According to hybrid DFT (HSE06), RbLuBeF₆ (P2₁/m) has a calculated minimum direct energy gap of 9.93 eV.
According to r²SCAN+U, K2CuMnF6 (I4/mmm) has a max. atomic moment of 4.09 μ_B, a saturation magnetization of 0.34 T and a magnetic energy difference ΔE = E_other − EFM (lowest-energy other order) of 2 meV per magnetic atom.
According to DFT (r2SCAN), Na₃CuMn₂Te₄ (Cm) has a density of 4.43 g/cm3 and a cohesive energy of 3.01 eV atom⁻¹.
According to DFT (PBE), Ru4Os2Cu3 (P-3m1) has a density of 13.33 g/cm3, an energy above the lowest-energy combination of other phases of 45 meV/atom, a cohesive energy of 6.01 eV atom⁻¹ and a N(EF) of 0.68 per eV per atom.